At the r2SCAN+rVV10 level, a neutral N atom on Ge's site in H-covered Ge(110) (1.36 nm² surface cell) (remark: this method missed its lab check) shows a total-energy difference E<sub>surface</sub> layer − E<sub>6th</sub> layer of -1.54 eV, a segregation energy from the 6th to the 2nd atomic layer, negative if favorable of -0.41 eV, a ΔE<sub>seg</sub> from layer 6 to layer 3, negative when the atom prefers layer 3 of -0.07 eV, a segregation energy from layer 6 to layer 4, negative if favorable of -0.04 eV and a surface segregation energy from the sixth layer, with the H at the top-layer site going to ½ H<sub>2</sub> gas (negative if favored) of -1.64 eV.

According to rev-vdW-DF2//r2SCAN+rVV10, a neutral Bi atom on Ge's site in H-covered Ge(110) (1.36 nm² surface cell) (remark: r2SCAN+rVV10 missed its lab check) has a total-energy difference E<sub>surface</sub> layer − E<sub>6th</sub> layer of -0.22 eV, a segregation energy from the 6th to the 2nd atomic layer, negative if favorable of -0.11 eV, a ΔE<sub>seg</sub> from layer 6 to layer 3, negative when the atom prefers layer 3 of -0.01 eV, a segregation energy from layer 6 to layer 4, negative if favorable of -0.02 eV and a surface segregation energy from the sixth layer, with the H at the top-layer site going to ½ H<sub>2</sub> gas (negative if favored) of -1.59 eV.

At the r2SCAN+rVV10 level, a neutral Mg atom on Ga's site in GaAs(110) surface without adsorbates (1.35 nm² surface cell) (remark: this method missed its lab check) shows a total-energy difference E<sub>surface</sub> layer − E<sub>6th</sub> layer of -0.17 eV, a segregation energy from the 6th to the 2nd atomic layer, negative if favorable of -0.18 eV, a ΔE<sub>seg</sub> from layer 6 to layer 3, negative when the atom prefers layer 3 of -0.03 eV and a segregation energy from layer 6 to layer 4, negative if favorable of -0.01 eV.

According to rev-vdW-DF2//r2SCAN+rVV10, a neutral Ge atom on Al's site in AlAs(110) surface without adsorbates (1.36 nm² surface cell) (remark: r2SCAN+rVV10 missed its lab check) has a total-energy difference E<sub>surface</sub> layer − E<sub>6th</sub> layer of -0.77 eV, a segregation energy from the 6th to the 2nd atomic layer, negative if favorable of -0.20 eV, a ΔE<sub>seg</sub> from layer 6 to layer 3, negative when the atom prefers layer 3 of -0.19 eV and a segregation energy from layer 6 to layer 4, negative if favorable of -0.07 eV.

According to HSE06-D3(BJ)//r2SCAN+rVV10, a neutral Si atom on In's site in InAs(110) surface without adsorbates (1.57 nm² surface cell) (remark: r2SCAN+rVV10 missed its lab check; its electronic state is in doubt; may include the trapping of the dopant's carrier) has a total-energy difference E<sub>surface</sub> layer − E<sub>6th</sub> layer of -0.64 eV, a segregation energy from the 6th to the 2nd atomic layer, negative if favorable of -0.39 eV, a ΔE<sub>seg</sub> from layer 6 to layer 3, negative when the atom prefers layer 3 of -0.18 eV and a segregation energy from layer 6 to layer 4, negative if favorable of -0.04 eV.

At the rev-vdW-DF2//r2SCAN+rVV10 level, a neutral Te atom on Si's site in Cl-covered Si(110) (1.25 nm² surface cell) (remark: r2SCAN+rVV10 missed its lab check; includes the strain of a crowded layer) shows a total-energy difference E<sub>surface</sub> layer − E<sub>6th</sub> layer of -1.24 eV, a segregation energy from the 6th to the 2nd atomic layer, negative if favorable of -0.37 eV, a ΔE<sub>seg</sub> from layer 6 to layer 3, negative when the atom prefers layer 3 of -0.03 eV, a segregation energy from layer 6 to layer 4, negative if favorable of -0.07 eV and a surface segregation energy from the sixth layer, with the Cl at the top-layer site going to ½ Cl<sub>2</sub> gas (negative if favored) of -0.18 eV.

According to HSE06-D3(BJ)//r2SCAN+rVV10, a neutral Be atom on Al's site in clean AlSb(110) (1.61 nm² cell) (remark: r2SCAN+rVV10 missed its lab check; its electronic state is in doubt; may include the trapping of the dopant's carrier) has a total-energy difference E<sub>surface</sub> layer − E<sub>6th</sub> layer of -0.30 eV, a segregation energy from the 6th to the 2nd atomic layer, negative if favorable of -0.17 eV, a ΔE<sub>seg</sub> from layer 6 to layer 3, negative when the atom prefers layer 3 of -0.04 eV and a segregation energy from layer 6 to layer 4, negative if favorable of -0.02 eV.

According to rev-vdW-DF2//r2SCAN+rVV10, a neutral Te atom on As's site in GaAs(110) surface without adsorbates (1.35 nm² surface cell) (remark: r2SCAN+rVV10 missed its lab check; may include the trapping of the dopant's carrier) has a total-energy difference E<sub>surface</sub> layer − E<sub>6th</sub> layer of -0.98 eV, a segregation energy from the 6th to the 2nd atomic layer, negative if favorable of -0.39 eV, a ΔE<sub>seg</sub> from layer 6 to layer 3, negative when the atom prefers layer 3 of -0.33 eV and a segregation energy from layer 6 to layer 4, negative if favorable of -0.18 eV.